With DFT-r2SCAN, we obtain for the Ag₂SiTe₃ (010) surface (Cc) (t_film = 6.6 Å) an electron affinity (EA) of 5.11 eV.
Calculations on the AgLaSSrTe₂ (010) surface (Cmcm) (t_film = 14.4 Å) with DFT-r2SCAN yield an electron affinity (EA) of 2.41 eV.
Calculations on the potassium zirconium fluoride (110) surface (C2/c) (t_film = 11.3 Å) with r2SCAN+SOC yield an electron affinity (EA) of 0.94 eV.
Calculations on a sheet of PdCuBr6 (C2/m) (1 layer) with rVV10 yield an electron affinity (EA) of 6.13 eV.
With DFT-HSE06, we obtain for a S_Cl center in a sheet of Cl₂CoO₈ (1 out of 6) (remark: doubtful) an electron affinity (EA) of 8.26 eV.
Calculations on the (001) surface plane of lead fluoride PbF₃ (Fm-3m) (t_film = 4.5 Å) with DFT-PBEsol yield an electron affinity (EA) of 5.48 eV.
With DFT-HSE06, we obtain for the (100) surface of NaMg2AlS4 (I-42m) (6.0 Å film) an electron affinity (EA) of 3.44 eV.
Calculations on a (010) film of Rb2AgNbS4 (about 14 Å thick, with Te for the outermost S) with DFT-HSE06 yield an electron affinity (EA) of 3.30 eV.
With DFT-PBEsol, we obtain for the (110) surface plane of Ba-Pt compound Ba₂Pt₃ (Cmce) (t_film = 4.9 Å) an electron affinity (EA) of 2.84 eV.
Calculations on the (010) surface plane of cadmium tin zinc oxide CdSnZnO₃ (P2₁/m) (t_film = 8.8 Å) with DFT (LDA) yield an electron affinity (EA) of 4.50 eV.
Calculations on a two-dimensional structure of MoS₄Te₂W₂ with DFT-r2SCAN (remark: doubtful) yield an electron affinity (EA) of 3.39 eV.
With DFT-PBEsol, we obtain for the (110) surface of RbTlS (C2/m) (8.4 Å film) an electron affinity (EA) of 2.28 eV.
With rVV10, we obtain for a two-dimensional structure of BrIS₂Sc₂ (Pmm2) (1 layer thick) (remark: doubtful) an electron affinity (EA) of 4.50 eV.
Calculations on a two-dimensional structure of PSe₄Y (P-1) (number of layers: 2) with HISS yield an electron affinity (EA) of 4.28 eV.
Calculations on a film, in (11-20) orientation, of copper iridium sulfide CuIrS₂ (thickness: approx. 14 Å, indexing: ordered cell, substitution: Rh for outermost Ir) with optPBE-vdW yield an electron affinity (EA) of 5.28 eV.
With DFT-PBEsol, we obtain for the Ba₂MnO₆Po (110) surface (Fm-3m) (t_film = 5.8 Å) (remark: not the ground state) an electron affinity (EA) of 3.27 eV.
Calculations on the (110) surface of Al2CO (I-42d) (9.4 Å film) with DFT-r2SCAN yield an electron affinity (EA) of 3.54 eV.
With DFT-PBEsol, we obtain for the (11-20) surface of CdZn3Se3Te (P3m1) (8.2 Å film) an electron affinity (EA) of 3.81 eV.
With HISS, we obtain for the (001) surface plane of thallium cadmium bromide TlCdBr₃ (Pnma) (t_film = 22.8 Å) an electron affinity (EA) of 3.22 eV.
With DFT (LDA), we obtain for a sheet of YBiO2I2 (P4mm) (2 layers) (remark: doubtful) an electron affinity (EA) of 4.83 eV.
Calculations on the perovskite calcium hafnium sulfide (100) surface (t_film = 10.4 Å) with HSEsol yield an electron affinity (EA) of 4.12 eV.
With HSE06+D3(BJ), we obtain for a sheet of Cu2TiTe3 (P21/m) (1 layer) (remark: doubtful) an electron affinity (EA) of 4.26 eV.
Calculations on a two-dimensional structure of BrHIY (P-3m1) (1 layer thick) with HSE06+D3 (remark: doubtful) yield an electron affinity (EA) of 2.29 eV.
Calculations on a sheet of MnCr2O8 (P-3) (2 layers) with DFT-HSE06 yield an electron affinity (EA) of 6.93 eV.